Compound, Symmetry, Theory, Result
SiGeO4, I-4, r2SCAN meta-GGA, ρ_calc 2.988 g/cc; mean distance to the closest neighbouring atom 1.640 angstrom; mean separation ⟨d⟩ between silicon and its 4 closest neighbors 1.621 angstrom; mean separation ⟨d⟩ between germanium and its 4 closest neighbors 1.735 angstrom
monoclinic Mg2HfTaN4 (magnesium hafnium tantalum nitride), #10, r2SCAN meta-GGA, ρ_calc 8.957 g/cc; mean distance to the closest neighbouring atom 2.179 angstrom; cell length a 5.400 angstrom; length of lattice vector b 3.108 angstrom; lattice constant c 5.429 angstrom; interaxial angle β in the conventional cell 109.2 °